DFT results

Formula	Space group	System	Theory	Remark	Result
wurtzite Si₀.₅Ge₀.₅	P6₃mc	+2.4% (101̄0) biaxial strain	GFN1-xTB (tight binding)	-	energy relative to the unstrained cell 11.84 meV/atom; mean in-plane stress, positive in tension 3.273 GPa
wurtzite CdSe	P63mc	+1.6% biaxial strain in the (0001) plane	bond-order (force field)	-	energy relative to the unstrained cell 3.821 meV/atom; mean in-plane stress, positive in tension 1.399 GPa
InAlN2	P3m1	+0.5% biaxial strain in the (0001) plane	revPBE	-	energy relative to the unstrained cell 0.590 meV/atom; mean in-plane stress, positive in tension 1.377 GPa
rhombohedral NbTa₃TiC₅	R3m	+2.25% (101̄0) biaxial strain	SevenNet-l3i5 (machine-learned potential)	-	energy relative to the unstrained cell 17.42 meV/atom; mean in-plane stress, positive in tension 10.99 GPa
trigonal Al₃NPAs	P3m1	-1.6% (0001) biaxial strain	DFT (PBEsol)	-	energy relative to the unstrained cell 4.444 meV/atom; mean in-plane stress, positive in tension -2.571 GPa
monoclinic PdCo₆	C2/m	+1.2% (001) biaxial strain	MEAM (force field)	-	energy relative to the unstrained cell 3.888 meV/atom; mean in-plane stress, positive in tension 4.414 GPa
trigonal ordered Sn₀.₅Ge₀.₅Se₂	P3̄m1	+2% (0001) biaxial strain	r²SCAN+D3(BJ)	-	energy relative to the unstrained cell 8.071 meV/atom; mean in-plane stress, positive in tension 2.567 GPa
GeSi3	R3m	-1.5% biaxial strain in the (0001) plane	r²SCAN+rVV10	-	energy relative to the unstrained cell 6.745 meV/atom; mean in-plane stress, positive in tension -3.546 GPa
trigonal HfSSe	P3m1	-0.5% (0001) biaxial strain	MACE-MPA-0+D3(BJ) (machine-learned potential)	-	energy relative to the unstrained cell 0.543 meV/atom; mean in-plane stress, positive in tension -0.777 GPa
Pb3Cd2Se5	C2/m	-2% biaxial strain in the (001) plane	MACE-MPA-0 (machine-learned potential)	-	energy relative to the unstrained cell 6.030 meV/atom; mean in-plane stress, positive in tension -1.786 GPa
hexagonal MnTa₄S₈	P6₃/mmc	applied [11̄00]–[112̄0] shear of +1.5%	MACE-MPA-0 (machine-learned potential)	not the ground state	energy relative to the unstrained cell 0.722 meV/atom; shear stress 0.844 GPa
ordered Zr₀.₅Ti₀.₅SnS₄	-	isolated sheet, biaxial strain ε_∥ = +1%	DFT (PBE)	-	energy relative to the unstrained cell 1.737 meV/atom; mean in-plane stress, positive in tension 0.783 N/m